Simulation summary

Q: What does optB86b-vdW on r2SCAN geometries give for Sb on the C site in Ti2AlC (P63/mmc, no. 194) (remark: not checked against measurements)?
A: The defect formation energy of dissolved Sb, carbon chemical potential from diamond, Sb from its bulk is 6.36 eV.

Q: What does r²SCAN give for a native O interstitial complexed with Si on the In site in bixbyite indium oxide (charge +1, C1 symmetry, local vibrational mode: the highest of 5 found about its light atoms, mainly a stretch of O-O) (remark: its lab check passed, but had no case like this)?
A: The wave number within the harmonic approximation is 930 1/cm, the harmonic wavenumber for ²⁸Si → ³⁰Si isotopic substitution at the Si atom of the defect is 928 1/cm, the harmonic vibrational frequency with ¹⁸O substituted for ¹⁶O at the defect O atom is 899 1/cm and the ω_harm (¹⁶O → ¹⁸O at an O 1.47 Å from the defect O) is 913 1/cm.

Q: What does PBEsol ΔSCF on r2SCAN+rVV10 geometries give for an O atom (bonded to C; one of 3 alike) of intact adsorbed Cr(CO)6 on Ru(0001)-p(2×2)-O (θ = 1/4, hcp sites) (θ = 0.99 nm⁻²) (remark: its lab check passed, but had no case like this; at best metastable, as a reacted form is lower)?
A: The O 1s core-level binding energy relative to EF (calibrated against one experimental peak) is 532.93 eV.

Q: What does r²SCAN give for an O atom (bonded to 2 Ga and 2 Zn; 3.80 Å from the defect) at an O vacancy (charge +2; the missing O was bonded to 2 Ga and 1 Zn; nearest metals Zn at 1.9 Å, Ga at 2.5 Å, Ga at 2.8 Å, Ga at 2.8 Å and Ga at 3.2 Å) in amorphous Ga-Zn oxide (Ga:Zn = 2:1) (remark: such values missed their lab check; a learned potential made the glass)?
A: The ¹⁷O quadrupolar coupling constant C_Q is 1.76 MHz and the EFG tensor asymmetry is 0.37.

Q: What does rev-vdW-DF2//r2SCAN+rVV10 give for the reaction OH* + EtSH → SEt* + H2O (surface group's replacement) on hydroxylated α-Al2O3(0001), with 15.3 bridging OH per nm² (1.37 nm² cell) (remark: not checked against measurements; a lower path may exist; the path ends above the lowest product, and the step's own rise may be far lower; the product isn't quite the equation's)?
A: The overall reaction barrier, maximum energy rise from any state to a subsequent state, including product desorption is 2.70 eV.

Q: What does r2SCAN-D4/SMD//B3LYP-D4 give for H2O2-induced Si–Ge bond oxidation with F⁻ participation in aqueous medium for a cluster mimicking SiGe (Si(OH)3-GeH3) (+3 explicit H2O, [etchant] = 1 mol/L, preassociated, alternative to the lowest path, stepwise oxidation) (remark: this method missed its lab check; ωB97M-V's barriers for Ge and SiGe are far above those from measured etch rates)?
A: The Gibbs free energy of activation ΔG‡ at 25 °C for the greatest climb from the reactants or any previously reached minimum is 52.3 kJ/mol.

Task: estimate the r2SCAN+rVV10 result for a single Mo adatom on monolayer 1T-PtSe2 (remark: this method missed its lab check on metal adatoms; one such structure, met by chance).
Answer: adsorption energy referenced to the free atom, for the incorporated or reconstructed state -4.427 eV

Q: What does HISS give for an Al vacancy with added H near the interface of amorphous Al2O3 on amorphous InGaZnO4 (1.8 Å into the amorphous Al2O3 from interface 1) (remark: one site in one model; a metastable level in HSE06; the same calculation in HSE06 missed its lab check)?
A: The -1/-2 trap level above the valence band edge of amorphous InGaZnO4 is 1.40 eV.

Task: estimate the LDA on r2SCAN+rVV10 geometries result for a free-standing (111) film of 4 cation layers cut from polar orthorhombic (Pca21) HfO2 (polar axis c, with 4 H2O taken up on each face and 1 × (H⁺ taken off on the positive face and H⁺ added on the negative face) per 45 Å² cell) (remark: not checked against measurements; some molecules are loosely bound and turn easily; sensitive to the arrangement of H).
Answer: ΔE_vac (P+ surface minus P− surface) 0.79 eV

Task: estimate the r²SCAN result for Os on the Ti site in rutile titanium dioxide (total spin moment of 2 μB in the 0 charge state and 1 μB in the -1 charge state) (remark: depends on the cell's size; the host also self-traps holes; such energies were too low in their lab check).
Answer: vertical emission energy for radiative capture of a hole by the defect in charge state -1 1.49 eV

Task: estimate the r²SCAN result for diffusion of the Al self-interstitial along the coincidence interface of NiAl(110) with Ta-terminated WC-type TaN(0001) (coincidence-site match of 13:20 surface cells, θ = 16.1°, TaN strain 1.5%, -0.6%) (remark: this method missed its lab check; an idealized interface; a path might leave an antisite behind; the defect's lowest form includes an antisite, and might come apart).
Answer: migration barrier along the easiest direction, referenced to bulk 1.35 eV and migration barrier in the easiest direction minus the bulk's, plus the segregation energy -2.12 eV

Task: estimate the RPBE//r2SCAN+rVV10 result for the ligand transfer F* + Sn(acac)2 → acac* + SnF(acac), which hands acac to a top Al atom (originally bonded to 5 F) on α-AlF3(01-12) at its fivefold-coordinated site (lateral cell area of 1.92 nm²) (remark: r2SCAN+rVV10 missed its lab check on barriers; a higher saddle may lie on the way; a lower path may exist; a more strongly bound state lies off this path; the saddle covers only a later part of the step; the saddle may be that of another motion).
Answer: overall activation energy with desorption included, taken as the largest climb from any state to a later one 0.61 eV

Q: What does PBE0-D3(BJ)/SMD//B3LYP-D4 give for the hydrolytic cleavage of the Si-C bond in aqueous Si(OH)3-CH3 (a cluster representing a low-k OSG dielectric) (6 additional explicit waters, pure water, dissociative mechanism) (remark: this method missed its lab check)?
A: The Gibbs free energy of activation ΔG‡ at 25 °C for the greatest climb from the reactants or any previously reached minimum is 181.3 kJ/mol and the log10 of the Eyring rate constant per bond (s⁻¹) in pure water at 25 °C is -19.0.

Q: What does r2SCAN+rVV10 on rescaled r2SCAN geometries give for interstitial He in trimolybdenum silicide (Mo3Si) (Pm-3n, no. 223) (p(He) = 1 bar, compound formation neglected) (remark: not checked against measurements)?
A: The log10 of the helium solubility (atoms per host atom) at 100 °C is -82.8, the log10 of the helium solubility (atoms per host atom) at 400 °C is -48.7 and the log10 of the helium solubility (atoms per host atom) at 800 °C is -32.8.

Task: estimate the r2SCAN+rVV10 with HSE06 band edges result for K on Ga's site in GaAlSb2 (P-4m2) (an ordered alloy) (remark: such peaks were too low in GaN).
Answer: emission peak energy for radiative electron capture in charge state -1 0.42 eV

Task: estimate the r²SCAN result for an O atom (bonded to 2 Ga and 1 Zn; to 2 Ga and 2 Zn without the defect; 2.92 Å from the defect) at an O vacancy (charge 0; the missing O was bonded to 1 Ga and 2 Zn; nearest metals Zn at 1.5 Å, Ga at 1.7 Å, Zn at 1.9 Å, Ga at 3.2 Å and In at 3.6 Å) in amorphous oxide with a metal composition of In:Ga:Zn = 1:4:1 (remark: not checked against measurements; a learned potential made the glass; includes a lasting rearrangement of the glass; with the core hole its sign may differ).
Answer: O 1s binding energy shift without final-state effects, relative to the O average in the defect-free film 0.20 eV and initial-state O 1s core-level shift (CLS) from the same atom's binding energy in the pristine structure -0.09 eV

Q: What does RPBE on r2SCAN geometries give for Ru on Rh's site in RhAl (Pm-3m) (rich limits set by the pure elements or spontaneous vacancies, ignoring other compounds) (remark: not checked against measurements)?
A: The defect formation energy of dissolved Ru, Rh-rich chemical potentials, bulk Ru reference is 0.10 eV and the defect formation energy of dissolved Ru, Al-rich chemical potentials, bulk Ru reference is -1.48 eV.

Task: estimate the r2SCAN on HSE06 geometries result for Zn on the Ga site complexed with Mg on the Ga site in beta-gallium oxide (C2/m, no. 12) (-1 charge state, spin-1/2, at Ga sites with 4 and 6 O neighbors at average distances of 1.84 and 2.00 Å respectively, near-C1 symmetry).
Answer: N↑ − N↓ summed over all Ga atoms -0.02 electrons, N↑ − N↓ summed over all Mg atoms 0.00 electrons, N↑ − N↓ summed over all O atoms 1.01 electrons and N↑ − N↓ summed over all Zn atoms 0.01 electrons

Task: estimate the rev-vdW-DF2//r2SCAN+rVV10 result for NO on hydroxyl-covered wurtzite ZnO(0001), bridging OH density 5.6 nm⁻² (molecularly adsorbed at 0.92 per nm²) (remark: not checked against measurements; a self-trapped state could be lower; the gap nearly closes, so it's sensitive to the cell and method; the slab has an unscreened polarization field; a bond of the surface opens).
Answer: electronic adsorption energy ΔE_ads, exothermic negative -0.78 eV

Task: estimate the r2SCAN+rVV10 result for atomic Cl adsorbed on 4H-SiC(0001), with one H on each top Si atom (coverage 1.02 per nm², reacted: HCl (with H from the surface, unbound)).
Answer: shortest bond from adsorbate Cl to surface H 1.34 angstrom

Task: estimate the r2SCAN+rVV10 result for a C atom (bonded to 3 H and N; C-N 1.49 Å; one of 7 alike) of intact adsorbed Sn(NMe2)4 on bare β-Si3N4(0001) (coverage 0.67 per nm²) (remark: the surface is metastable, as it has a lower form).
Answer: distance from C to its nearest bonded H neighbour 1.08 angstrom, C-H bond length (max) 1.09 angstrom and Δz above the uppermost heavy atom of the adsorbate-free surface 2.4 angstrom

Task: estimate the r²SCAN result for Nb on Ga's site in zinc-blende GaP (F-43m) (in its lowest form at each charge) (remark: the spin is unsure; not checked against measurements).
Answer: minimum eigenvalue of the elastic dipole tensor P(q = -1), electron chemical potential at the VBM (positive for a defect that expands the host) 2.5 eV, elastic dipole P_mid (intermediate eigenvalue, positive for outward expansion of the crystal), charge -1, EF = VBM 2.5 eV and P1 in the -1 charge state for EF = Ev (elastic dipole principal values ordered P1 ≥ P2 ≥ P3, positive for dilatation of the crystal) 5.2 eV

Q: What does r²SCAN give for a Zn atom (bonded to 5 O; 2.94 Å from the defect) at an O vacancy (charge 0; the missing O was bonded to 2 In and 2 Ga; nearest metals Ga at 1.6 Å, In at 1.8 Å, In at 2.5 Å, Ga at 2.8 Å and Zn at 2.9 Å) in amorphous oxide with a metal composition of In:Ga:Zn = 2:3:1 (remark: such values missed their lab check; a learned potential made the glass)?
A: The nuclear quadrupole coupling constant C_Q of ⁶⁷Zn is -7.7 MHz and the EFG tensor asymmetry is 0.76.

Q: What does r2SCAN-D4/SMD//B3LYP-D4 give for NH3-mediated Si–O bond scission in the SiO2 model cluster Si(OSiH3)3-OH in water (3 extra explicit H2O, [etchant] = 1 M, associative pathway) (remark: this method missed its lab check)?
A: The Gibbs free energy of activation ΔG‡ at 25 °C for the greatest climb from the reactants or any previously reached minimum is 121.1 kJ/mol and the log10 of the reaction rate per bond in 1/s from the Eyring equation at 25 °C with 1 M etchant is -8.4.

Task: estimate the r2SCAN+rVV10//rev-vdW-DF2 result for the reaction Ta(NH2)(Cp)* → Ta(NH2)* + (Cp)* on N-terminated ε-TaN(10-11) (remark: this method puts whole depositions too far uphill).
Answer: ΔrE for separately adsorbed species 0.68 eV

Q: What does PBEsol + Kubo-Greenwood give for chemical (antisite) disorder in ScAl (Pm-3m, no. 221) (S = 0.00 on a scale from 0 (random) to 1 (ordered), ferromagnetic start, no lattice vibrations, directional average) (remark: not checked against measurements; the lattice partly rebuilt itself on relaxing; a cell changed shape, which a film might not allow; relaxed without spin)?
A: The ρ0↑ (↑ = spin parallel to the starting moments) is 340 uOhm cm and the spin-down residual resistivity (spin antiparallel to the initial moments) is 340 uOhm cm.

Q: What does r²SCAN give for V_OH defect (one H inside an O vacancy) in a-In-Sn-Zn-O with In:Sn:Zn = 4:1:1 (In–H–In bridge in charge state -1, bonds of 1.77 and 1.93 Å, min. H···O separation 2.57 Å) (remark: a learned potential made the glass; this method's wavenumbers just missed their lab check)?
A: The highest harmonic vibrational frequency of H is 1782 1/cm and the QTAIM charge of H is -0.44 e.

Task: estimate the GGA-PBEsol result for the band of the bend of OH bonded to Hf and Zr (the higher in wavenumber of 2 such; one mode per cell) at the reacting site after the step O-H* + HfCl4 → O-HfCl3* + HCl on ZrO2(-111) (monoclinic, hydroxylated, 4.5 bridging OH/nm²) (lateral cell size 1.3 nm²) (remark: not checked against measurements; the product may have lower forms; rough, from few k-points).
Answer: infrared intensity per cell, sum of the two in-plane polarizations 85 km/mol

Task: estimate the r²SCAN result for interphase-boundary diffusion of Ar along coincidence-matched Ru(0001)/Ti-terminated TiN(111) (coincidence-site match of 16:13 surface cells, θ = 13.9°, TiN strain 0.3%, 0.3%) (remark: this method missed its lab check; an idealized interface).
Answer: energy of substitutional Ar above the most favourable Ar configuration there 0.18 eV and energy of the Ar–vacancy pair on the Ru lattice sites above the Ar ground-state configuration there 0.00 eV

Task: estimate the r²SCAN result for Zn-substituted SiGe (F-43m, Si-site dopant fraction 6.25%, dopant concentration 1.5×10²¹ cm⁻³) (ordered alloy, periodic dopants in charge state q = 0, undoped lattice parameters from r2SCAN) (remark: not checked against measurements).
Answer: mean normal strain (εxx + εyy + εzz)/3 on freeing the cell 0.087 %, linear lattice dilation per unit dopant density 0.59 Å^3 and calculated change in Eg due only to the lattice strain from the dopants 0.004 eV

Q: What does r2SCAN+rVV10 give for the etch step (*O)3SiF + HCl(g) → (*O)2SiClF + *OH (HCl breaking the Si-O back bond) on (10-10) α-quartz SiO2 bearing 7.6 vicinal OH groups per nm² (periodic slab with a lateral area of 1.31 nm²) (remark: not checked against measurements)?
A: The reactant adsorption energy (negative if bound) is -0.53 eV and the ΔE (separated reactants → product) is 0.18 eV.

Task: estimate the r²SCAN result for nickel solute at the Σ11[1-10](332) symmetrical tilt grain boundary in face-centered cubic copper (replacing the least crowded copper atom, one solute atom for every 1.20 nm²) (remark: this method missed its lab check).
Answer: segregation energy relative to a substitutional site in bulk Cu (negative = favorable segregation) 0.14 eV